compound	space group	case	theory	remark	result	experiment
Mo2PtRh	Cmmm	-	DFT-PBEsol	-	bulk modulus 302 GPa	-
Ba2HFI2	P-4m2	-0.8% uniaxial strain along [110]	DFT-PBEsol	without LO-TO splitting	highest zone-center phonon frequency 762 cm-1	-
Ba4Au2CuAgAs4	Imm2	-	DFT-PBEsol	-	bulk modulus 58 GPa	-
ZrAgGa<sub>2</sub>	P4/mmm	-	SevenNet-l3i5 (machine-learned potential)	-	lowest optical phonon at the zone centre (negative if imaginary) 74.90 cm⁻¹	-
Ga<sub>4</sub>PN<sub>2</sub>Sb	P-4m2	-	MACE-MPA-0 (machine-learned potential)	-	shear modulus (Hill average) 22.51 GPa; Young's modulus (Hill average) 60.86 GPa; elastic constant C11 100.8 GPa; elastic constant C12 50.71 GPa; elastic constant C13 55.07 GPa; elastic constant C33 92.09 GPa	-
RbAu<sub>5</sub>	P6/mmm	-	DFT-HSE06	-	density of states within about 0.2 eV of the Fermi level 0.207 states/eV per atom	-
trigonal ZrGeS3Te	P3m1	on the lattice of ZrSnS3Te	rVV10	-	lowest optical phonon at the zone centre (negative if imaginary) 20.71 cm⁻¹	-
cubic barium iridium zinc oxide (Ba2IrZnO6)	Fm-3m	-1% biaxial strain in the (001) plane	DFT-r2SCAN	not the ground state; without LO-TO splitting	highest zone-center phonon frequency 742 cm-1	-
Rb<sub>2</sub>TeF<sub>4</sub>Br<sub>2</sub>	I4/mmm	-	vdW-DF3-opt2	without LO-TO splitting	highest zone-center phonon frequency 475 cm-1	-
CdPtSn<sub>2</sub>O<sub>6</sub>	Cmmm	-	PET-OMat-S (machine-learned potential)	-	lowest optical phonon at the zone centre (negative if imaginary) 61.88 cm⁻¹	-
ordered Na<sub>2</sub>Se<sub>0.25</sub>S<sub>0.75</sub>	Pm-3m	-	PET-OMAD-S (machine-learned potential)	-	volume 23.7 Å³/atom	-
Ca<sub>2</sub>In<sub>2</sub>O<sub>5</sub>	I-42m	-	evGW0@r2SCAN	-	calculated smallest direct gap 3.129 eV	-
beta-Mg<sub>2</sub>Si	-	-3.6% axial strain along [001] at fixed cross-section	r2SCANh	-	calculated smallest direct gap 2.887 eV	unstrained Mg2Si (Fm-3m): smallest direct gap = 2.17 eV
AgInTe<sub>2</sub>	I-42m	under biaxial strain of +1% in the (110) plane	DFT-HSE06	-	calculated smallest direct gap 1.690 eV	unstrained AgInTe2 (I-42d): smallest direct gap = 1.12 eV (300 K, absorption)
Cu<sub>5</sub>Ge	C2/m	-	DFT-r2SCAN	-	lattice constant a 8.064 Å; lattice constant b 3.667 Å; lattice constant c 5.146 Å; density 8.982 g/cm³; mean distance to the nearest neighbour 2.523 Å; β of the conventional cell 108.5 °	-
Ga<sub>2</sub>AlAs<sub>3</sub>	P3m1	(0001)-plane biaxial strain: +3.6%, cell clamped out of plane	DFT-PBEsol	without LO-TO splitting	highest zone-center phonon frequency 352 cm-1	-
K<sub>2</sub>MoOF<sub>5</sub>	I4mm	-	r2SCAN+D3(BJ)-ATM	-	largest spin moment on one atom 0.530 μB	-
Ti4GaAlN2	P-6m2	-	DFT-HSE06	-	calculated band gap 0.00 eV	-
TiRuC	Pmn2<sub>1</sub>	-	DFT-r2SCAN	-	phonon-limited resistivity at 300 K 78.5 μΩ cm	-
Mg<sub>2</sub>Cd<sub>3</sub>S<sub>3</sub>Se<sub>2</sub>	R3m	under biaxial strain of -1.5% in the (0001) plane	DFT-PBEsol	without LO-TO splitting	highest zone-center phonon frequency 360 cm-1	-
YAlSi	P-62m	-	DFT-r2SCAN	doubtful	resistivity from phonons at 300 K (in the basal plane) 125.7 μΩ cm; resistivity from phonons at 300 K (along c) 69.30 μΩ cm; electron-phonon coupling constant λ 0.402; electrons' mean free path at 300 K 5.941 nm	-
Pd<sub>2</sub>AuAl<sub>3</sub>	P4/mmm	at the lattice parameters of Pd<sub>2</sub>NiAl<sub>3</sub>	DFT-HSE06	-	calculated band gap 0.00 eV	-
infinite-layer LaNiO<sub>2</sub>	-	(100)-plane biaxial strain: -3%, cell clamped out of plane	WC	-	density of states within about 0.2 eV of the Fermi level 0.315 states/eV per atom; mean Fermi velocity 5.018 10⁵ m/s; largest spin moment on one atom 0.000 μB	-
D03 Fe<sub>3</sub>Si	-	ε_[001] = -2.4%, uniaxial	DFT-PBEsol	-	lowest optical phonon at the zone centre (negative if imaginary) 265.9 cm⁻¹	-